Calculated properties

Cu4Au in I4/m by DFT (r2SCAN) => interband ε2 (3 eV) 7.3, interband ε2 (5 eV) 5.8
GaPdPt3 in Cmcm by DFT (r2SCAN) => interband ε2 (0.5 eV) 98, interband ε2 (0.75 eV) 75, interband ε2 (1 eV) 62, interband ε2 (1.25 eV) 43, interband ε2 (1.5 eV) 34, interband ε2 (2 eV) 23
Ge2Pd2Yb in I4/mmm by DFT (r2SCAN) => interband ε2 (3 eV) 7.7, interband ε2 (5 eV) 5.8
CoGaLa in P21/c by DFT (r2SCAN) => interband ε2 (3 eV) 16, interband ε2 (5 eV) 8.1
ErRuSi in Pnma by DFT (r2SCAN) => interband ε2 (0.5 eV) 44, interband ε2 (0.75 eV) 31, interband ε2 (1 eV) 24, interband ε2 (1.25 eV) 22, interband ε2 (1.5 eV) 19, interband ε2 (2 eV) 18
NbNiTi4 in P4/mmm by DFT (r2SCAN) => interband ε2 (3 eV) 16, interband ε2 (5 eV) 8.2
Hf3Pt5 in P4/mmm by DFT (r2SCAN) => interband ε2 (3 eV) 13, interband ε2 (5 eV) 16
Ga2NiY in Cmmm by DFT (r2SCAN) => interband ε2 (3 eV) 8.3, interband ε2 (5 eV) 9.1
Al3PtSc3Sn2 in P-62m by DFT (r2SCAN) => interband ε2 (0.5 eV) 19, interband ε2 (0.75 eV) 11, interband ε2 (1 eV) 14, interband ε2 (1.25 eV) 20, interband ε2 (1.5 eV) 20, interband ε2 (2 eV) 22
AuGa6Y in P4/mmm by DFT (r2SCAN) => interband ε2 (3 eV) 21, interband ε2 (5 eV) 5.4
GeLa2Rh3Si4 in P-4m2 by DFT (r2SCAN) => interband ε2 (3 eV) 13, interband ε2 (5 eV) 9.9
Ca2AgSn in P4/mmm by DFT (r2SCAN) => interband ε2 (0.5 eV) 33, interband ε2 (0.75 eV) 23, interband ε2 (1 eV) 43, interband ε2 (1.25 eV) 31, interband ε2 (1.5 eV) 19, interband ε2 (2 eV) 10
GaPt2Se3 in P-3m1 by r2SCAN+rVV10 => interband ε2 (0.5 eV) 37, interband ε2 (0.75 eV) 40, interband ε2 (1 eV) 39, interband ε2 (1.25 eV) 24, interband ε2 (1.5 eV) 24, interband ε2 (2 eV) 20
YCuAl in Pnma by DFT (r2SCAN) => interband ε2 (0.5 eV) 55, interband ε2 (0.75 eV) 45, interband ε2 (1 eV) 40, interband ε2 (1.25 eV) 26, interband ε2 (1.5 eV) 25, interband ε2 (2 eV) 14
Ba2CoCuN in P4/mmm by DFT (r2SCAN) => interband ε2 (0.5 eV) 11, interband ε2 (0.75 eV) 18, interband ε2 (1 eV) 11, interband ε2 (1.25 eV) 16, interband ε2 (1.5 eV) 11, interband ε2 (2 eV) 13
CrNb2W in P4/mmm by DFT (r2SCAN) => interband ε2 (3 eV) 21, interband ε2 (5 eV) 19